Computed values

[DFT-r2SCAN] P at the Si site with added H near the SiO2/Si(001) interface, interface structure 3, 3.4 Å deep in Si, measured from interface 1 (remark: one site in one model; the same calculation in HSE06 missed its lab check): E(+2/0) − E_V, with E_V of Si = 0.04 eV